DFT results

Task: estimate the DFT (PBEsol) result for ordered Sn0.125Ge0.25Si0.625 [I-42m].
Answer: V/N 22 Å^3/atom